DFT results

At the r2SCAN meta-GGA level, a defect pair of an O monovacancy and a substitutional Al impurity at the La site in hexagonal La₂O₃ (space group P3̄m1) (defect charge +2, sites: O (6 × La at 2.73 Å) and O (4 × La at 2.37–2.45 Å)) (remark: such values missed their lab check, which had only other elements) shows an initial-state La 3d core-level shift ΔEB with respect to the perfect crystal for the atom at 2.0 Å from the defect centre of 0.19 eV, an initial-state La 3d core-level shift ΔEB with respect to the perfect crystal for the atom at 2.3 Å from the defect centre of 0.21 eV, an initial-state La 3d core-level shift ΔEB with respect to the perfect crystal for the atom at 2.9 Å from the defect centre of 0.09 eV, an initial-state La 3d core-level shift ΔEB with respect to the perfect crystal for the atom at 3.5 Å from the defect centre of 0.25 eV, an initial-state La 3d core-level shift ΔEB with respect to the perfect crystal for the atom at 3.6 Å from the defect centre of 0.44 eV and an initial-state La 3d core-level shift ΔEB with respect to the perfect crystal for the atom at 3.9 Å from the defect centre of 0.43 eV.
According to r2SCAN meta-GGA, a substitutional vanadium impurity at the Al site in rhombohedral LaAlO₃ (space group R3̄c) (q = +2) (remark: such values missed their lab check, which had only other elements) has a La 3d core-electron binding energy shift ΔCEBE referenced to defect-free bulk (initial-state model, mean of 8 atoms at a distance of 3.4 Å from the defect centre) of 0.24 eV and an Al 2p core-electron binding energy shift ΔCEBE referenced to defect-free bulk (initial-state model, mean of 2 atoms at a distance of 3.8 Å from the defect centre) of 0.30 eV.